Calculated properties

We ran rigid-ion Morse (force field) on CaO$_{4}$Zn$_{3}$ (Amm2) and found that its bulk modulus is 110 GPa.
When ordered AlP$_{0.75}$As$_{0.25}$ (Amm2) is calculated with SevenNet-l3i5 (machine-learned potential), the bulk modulus is 82 GPa.
We ran GGA-PBE on cinnabar-type cadmium(II) telluride (P3$_{1}$21) and found that its bulk modulus is 39 GPa. In the lab, CdTe (cubic ZnS type, F-43m) shows a bulk modulus of 42 GPa (mean cation polyhedral modulus, equals crystal's by symmetry).
We ran r²SCAN on CSi$_{5}$ (P3m1) and found that its bulk modulus is 109 GPa.
We ran r2SCAN+D3(BJ) on platinum disulphide (Pa-3) and found that its bulk modulus is 153 GPa.
When ordered AlTe$_{0.25}$Se$_{0.25}$S$_{0.5}$ (P3m1) is calculated with PET-OMat-S+D3(BJ) (machine-learned potential), the bulk modulus is 30 GPa.
We ran PET-OMat-S (machine-learned potential) on ordered Hg$_{0.5}$Zn$_{0.5}$S (P3m1) and found that its bulk modulus is 58 GPa.
We ran SevenNet-l3i5 (machine-learned potential) on ordered Sn$_{0.5}$Ge$_{0.5}$ (F-43m) and found that its bulk modulus is 55 GPa.